DFT results

The band of the wag of CH2 bonded to C and N (2 modes per cell) at the reacting site after the step O-H* + SiMe3(NC4H8) → O-SiMe2(NC4H8)* + CH4 on α-cristobalite SiO2(101) surface with 4.9 single silanol groups per nm² (1.6 nm² cell) was studied in DFT-PBEsol (remark: such values missed their lab check in r2SCAN+rVV10; the product may have lower forms), where its intensity-weighted band centre (harmonic) equals 1307 cm-1.